Computed values

Formula & System & Theory & Remark & Result \\
\hline
La,Nb-codoped polar orthorhombic ZrO$_2$ (Pca2₁) with 12.5% La and 12.5% Nb on the cation sites & no applied stress, one quasirandom Zr$_{24}$La$_4$Nb$_4$O$_{64}$ supercell, single-domain homogeneous reversal by way of the T phase (P4_2/nmc) & r²SCAN+rVV10 & not checked against measurements; the polar phase is strongly distorted & transition-state energy for polarization switching, relative to the initial polar state 13.6 meV per formula unit; energy of the switched state referenced to the as-built state, dopants staying on the same sites -2.5 meV per formula unit; P$_s$ along c (ΔP/2) 37.8 μC/cm2 \\
Zn/W co-substituted wurtzite AlN with cation-site fractions of 6.25% Zn and 2.08% W & σ = 0, Al$_{44}$Zn$_3$WN$_{48}$ SQS (one configuration), lowest path found for P reversal of 48 f.u., no constraint on the path & r2SCAN meta-GGA & not checked against measurements & transition-state energy for polarization switching, relative to the initial polar state 73.5 meV per formula unit \\
boron-doped wurtzite AlN (16.7% of cation sites) with dopants filling consecutive basal planes in turn & lowest unconstrained ferroelectric switching pathway identified for 48 f.u., Al$_{40}$B$_8$N$_{48}$ supercell, zero external stress & r²SCAN+rVV10 & not checked against measurements & transition-state energy for polarization switching, relative to the initial polar state 79.2 meV per formula unit \\
polar orthorhombic (Pca21) ZrO2 & (001) film at +3% biaxial strain, lowest unconstrained path found for polarization reversal in 32 formula units & DFT (PBEsol) & not checked against measurements; the path passes a structure below both polar states; its saddle is one of uniform reversal & transition-state energy for polarization switching, relative to the initial polar state 8.7 meV per formula unit \\
polar orthorhombic (Pca21) HfO$_2$ with Ta on 12.5% of the cation sites and N on 6.25% of the anion sites & zero stress, single Hf$_{28}$Ta$_4$O$_{60}$N$_4$ SQS cell, homogeneous polarization switching with polar and spacer layers interchanged & DFT (PBEsol) & not checked against measurements & transition-state energy for polarization switching, relative to the initial polar state 97.0 meV per formula unit; energy of the switched state referenced to the as-built state, dopants staying on the same sites 41.1 meV per formula unit; P$_s$ along c (ΔP/2) 57.1 μC/cm2 \\
polar orthorhombic (Pca21) Hf0.5Zr0.5O2 with Ca on 3.12% of the cation sites and compensating vacancies on 1.56% of the O sites & (001) film at +2% biaxial strain, one quasi-random Zr16Hf15CaO63 cell, lowest unconstrained path found for polarization reversal in 32 formula units & DFT-LDA & not checked against measurements; the path passes a structure below both polar states; its saddle is one of uniform reversal & transition-state energy for polarization switching, relative to the initial polar state 22.1 meV per formula unit \\
polar orthorhombic (Pca21) HfO2 with N on 6.25% of the anion sites and compensating vacancies on 3.12% of the O sites & stress-free, Hf32O58N4 cell, uniform polarization reversal with the polar and spacer layers swapping roles & r2SCAN meta-GGA & not checked against measurements & transition-state energy for polarization switching, relative to the initial polar state 55.1 meV per formula unit; energy of the switched state referenced to the as-built state, dopants staying on the same sites 34.0 meV per formula unit; P$_s$ along c (ΔP/2) 45.4 μC/cm2 \\
layer-ordered wurtzite AlN with Sc on 25% of cation sites, all in every second (0001) cation layer & no applied stress, Al$_{36}$Sc$_{12}$N$_{48}$ supercell, polarization reversed uniformly by way of the layered hexagonal phase & DFT-LDA & not checked against measurements & transition-state energy for polarization switching, relative to the initial polar state 96.4 meV per formula unit; energy of the switched state referenced to the as-built state, dopants staying on the same sites -0.1 meV per formula unit \\